First-principles data

Crystal; Space group; Case; Functional; Solution energy of Sc [eV]; Heat of solution of scandium at its solubility limit [eV]; Relaxation volume of the Sc solute [Å³]
Zr3Si2; P4/mbm; isolated Sc solute atom; r²SCAN; -0.47; 0.09; 0.2